DFT results

ωB97X-D3(BJ) predicts that the protolytic ligand substitution of Co(CH2CHCH2)(CO)3(g) with CH3CH(CH3)OH(g) that produces Co(CH3CH(CH3)O)(CO)3(g) and releases CH3CHCH2(g) has a reacting Co-C bond length in reactant 1 of 1.99 Å, a first-reactant Mayer bond order for the Co–C bond that undergoes reaction of 1.93, a Co Hirshfeld charge (first reactant) of -0.02 e, an internuclear distance of the reacting H–O bond in the second reactant of 0.96 Å and a Mayer bond order in reactant 2 of the H–O bond involved in the reaction of 0.98.